Simulation summary

| crystal | space group | system | functional | result |
|---|---|---|---|---|
| KLiTe | P-6m2 | on the lattice of KLiSe | TPSSh | computed min. direct gap 3.258 eV |
| ordered ZnSnAs1.5Sb0.5 | C2 | -2.4% biaxial strain in the (001) plane, other dimensions held | HISS | computed min. direct gap 1.038 eV; energy relative to the unstrained structure 14.96 meV per atom; average in-plane stress (tensile positive) -3.970 GPa |
| Ba2Nb2O7 | C2/m | - | DFT-HSE06 | computed min. direct gap 5.865 eV |
| ordered K0.5Na0.5CuSe | P-3m1 | - | DFT (LDA) | computed min. direct gap 0.470 eV |
| As2Mg2O7 | C2/m | at 15 GPa | DFT-r2SCAN | computed min. direct gap 4.889 eV |
| Ca2MgPAs | Cmc21 | +2.4% biaxial strain in the (010) plane, other dimensions held | DFT (LDA) | computed min. direct gap 1.355 eV |
| Al5As3Bi2 | R3m | on the lattice of Al5As3Sb2 | DFT-HSE06 | computed min. direct gap 0.702 eV |
| ordered Zn0.5Hg0.5Te | P3m1 | +3% biaxial strain in the (11-20) plane, other dimensions held | DFT-HSE06 | computed min. direct gap 0.415 eV; energy relative to the unstrained structure 16.70 meV per atom; average in-plane stress (tensile positive) 2.725 GPa |
| In2AlP2As | Cm | - | PBE0 | computed min. direct gap 2.327 eV |
| Ag2CuAsSe4 | I-4 | - | DFT-HSE06 | computed min. direct gap 0.672 eV; directionally averaged hole effective mass (harmonic mean) 0.221 m_e |
| BrCsO6Pd | P312 | - | mBEEF | computed min. direct gap 1.895 eV |
| ScAlN2 | R-3m | -2.4% uniaxial strain along [11-20], other dimensions held | DFT-PBEsol | computed min. direct gap 2.474 eV |